Computed values

| crystal | space group | method | remark | heat of formation [eV/atom] | expt. |
|---|---|---|---|---|---|
| RhPt$_3$Zn$_4$ | #123 | r²SCAN+SOC | - | -0.56 | - |
| CaSnTe2 | P4/mmm | LDA | - | -0.98 | - |
| PdIn2 | P4/mmm | SevenNet-l3i5 (machine-learned potential) | - | -0.36 | - |
| Hf2TaTiN2 | Amm2 | PET-MAD-S 1.6 (machine-learned potential) | - | -1.31 | - |
| KLaIn$_2$I$_6$ | #146 | PET-OMAD-S+D3(BJ) (machine-learned potential) | doubtful: it relaxed to a cell whose proportions differ from the given one's by over 8% | -1.23 | - |
| Y$_2$Zn$_2$AsSbO$_2$ | #99 | r2SCAN | - | -1.95 | - |
| Ca$_4$PdPtAu$_2$P$_4$ | #44 | rev-vdW-DF2 | doubtful: it includes the strain energy of another functional's geometry | -1.01 | - |
| Ca5SSe4 | Immm | OFR2 | - | -2.18 | - |
| TiAg$_2$ | #63 | PBEsol | not the ground state | -0.01 | - |
| Ta2AsP | Cm | PET-MAD-S 1.6 (machine-learned potential) | - | -0.83 | - |
| BeSnPAs | #24 | r²SCAN+D3(BJ) | doubtful: it includes the strain energy of another functional's geometry | -0.26 | - |
| GaAl$_5$N$_3$As$_3$ | #156 | HSE06 | doubtful: it includes the strain energy of another functional's geometry | -0.54 | - |
| CsZnAs | #12 | PBEsol+D3 | - | -0.44 | - |
| Sr2GeO4 | I4/mmm | RPA@r²SCAN | - | -2.73 | - |
| L21 VCo$_2$Al | - | r2SCAN | - | -0.46 | - |
| Al$_7$P$_2$Sb$_5$ | #160 | r2SCAN | - | -0.33 | - |
| Ag3AuS2 | R-3m | r2SCAN | - | -0.11 | - |
| ordered Mg$_{0.2}$Zn$_{0.8}$O | #119 | HSE06 | - | -1.76 | - |
| Fe$_2$CoNi$_5$ | #10 | r2SCAN | - | -0.09 | - |
| Hf$_2$WIn | #123 | RPA@r²SCAN | - | -0.12 | - |
| VW$_2$NbSi$_4$ | #25 | PBEsol | doubtful: it relaxed to a cell whose proportions differ from the given one's by over 8% | -0.24 | - |
| ordered Zn$_{0.25}$Cd$_{0.75}$Te | #160 | r²SCAN+rVV10 | doubtful: it includes the strain energy of another functional's geometry | -0.50 | - |
| Al2O3 | R3m | TM | - | -3.03 | Al2O3 (α, R-3c): formation enthalpy -1669.8 kJ/mol (298 K) |
| Ca6Te2S3Se | C2 | PET-OMat-S (machine-learned potential) | - | -1.92 | - |